Relaxed structures from a DFT study of the etch step CCl4(g) → CCl (on 3 Ta) + 3 Cl (each on 3 Ta) (CCl4 breaking its C-Cl bond) on bare θ-TaN(0001), ending in Ta

They can include metastable forms and reference structures, such as a clean host or a free molecule. Learned potentials proposed many of the starting structures, and made any amorphous part.

A slab (N36Ta48), relaxed in r2SCAN+rVV10 with the first 36 atoms held:
84
Lattice="10.1499 0 0 -5.0749 8.79 0 0 0 27.5" pbc="T T F"
Ta 0 0 6
Ta 5.075 0 6
Ta 2.537 1.465 6
Ta 7.612 1.465 6
Ta 0 2.93 6
Ta 5.075 2.93 6
Ta -2.537 4.395 6
Ta 2.537 4.395 6
Ta 0 5.86 6
Ta 5.075 5.86 6
Ta -2.537 7.325 6
Ta 2.537 7.325 6
N 3.383 0 7.44
N 8.458 0 7.44
N 0.846 1.465 7.44
N 5.921 1.465 7.44
N -1.692 2.93 7.44
N 3.383 2.93 7.44
N 0.846 4.395 7.44
N 5.921 4.395 7.44
N -1.692 5.86 7.44
N 3.383 5.86 7.44
N -4.229 7.325 7.44
N 0.846 7.325 7.44
Ta 0 0 8.88
Ta 5.075 0 8.88
Ta 2.537 1.465 8.88
Ta 7.612 1.465 8.88
Ta 0 2.93 8.88
Ta 5.075 2.93 8.88
Ta -2.537 4.395 8.88
Ta 2.537 4.395 8.88
Ta 0 5.86 8.88
Ta 5.075 5.86 8.88
Ta -2.537 7.325 8.88
Ta 2.537 7.325 8.88
N 3.383 0 10.322
N 8.458 0 10.322
N 0.846 1.465 10.322
N 5.921 1.465 10.323
N -1.692 2.93 10.322
N 3.383 2.93 10.322
N 0.846 4.395 10.322
N 5.921 4.395 10.322
N -1.692 5.86 10.322
N 3.383 5.86 10.322
N -4.229 7.325 10.322
N 0.846 7.325 10.322
Ta 0 0 11.769
Ta 5.075 0 11.769
Ta 2.537 1.465 11.769
Ta 7.612 1.465 11.769
Ta 0 2.93 11.769
Ta 5.075 2.93 11.769
Ta -2.538 4.395 11.769
Ta 2.537 4.395 11.769
Ta 0 5.86 11.769
Ta 5.075 5.86 11.769
Ta -2.538 7.325 11.769
Ta 2.537 7.325 11.769
N 3.383 -0.001 13.178
N 8.458 -0.001 13.178
N 0.846 1.465 13.179
N 5.921 1.465 13.178
N -1.692 2.93 13.178
N 3.383 2.93 13.178
N 0.846 4.395 13.178
N 5.92 4.395 13.178
N -1.692 5.86 13.177
N 3.383 5.86 13.177
N -4.229 7.325 13.177
N 0.846 7.325 13.178
Ta 0 0 14.646
Ta 5.075 0 14.645
Ta 2.538 1.465 14.646
Ta 7.613 1.465 14.645
Ta 0 2.93 14.646
Ta 5.075 2.93 14.645
Ta -2.538 4.395 14.645
Ta 2.537 4.395 14.644
Ta 0 5.86 14.644
Ta 5.074 5.86 14.644
Ta -2.538 7.325 14.644
Ta 2.537 7.325 14.644
